WNbS4, sheet | PBE | N(E) within ~0.4 eV of EF: 0.433 states/eV per atom
PtCuAl₄ in R3̄m, neutral aluminum monovacancy (V_{Al}) (4-fold site), 24-atom cell | PBEsol | N(E) within ~0.4 eV of EF: 0.332 states/eV per atom
ZnSiSb₂ in R3m, germanium at the silicon position (Ge_{Si}), 1 in 13 | r²SCAN | N(E) within ~0.4 eV of EF: 0.190 states/eV per atom
SrCu₂Sb₂ in P4/nmm | PBE+D3(BJ) | N(E) within ~0.4 eV of EF: 0.269 states/eV per atom
FeCoP in Pnma | PBEsol | N(E) within ~0.4 eV of EF: 0.659 states/eV per atom | spin polarization P close to the Fermi level: -44.76 % | maximum site-projected spin moment: 1.650 Bohr magnetons
thiospinel cobalt(II,III) sulfide | TPSS | N(E) within ~0.4 eV of EF: 0.679 states/eV per atom
HfZr₂CN₂ in P3̄m1, sulfur at the carbon position (S_{C}), 1 in 4 | RPBE | N(E) within ~0.4 eV of EF: 0.289 states/eV per atom
ZrTi2TaSi8 in Pmm2, Sb substituting for Si (site 4 of 8), 12.5% Sb | r²SCAN | N(E) within ~0.4 eV of EF: 0.441 states/eV per atom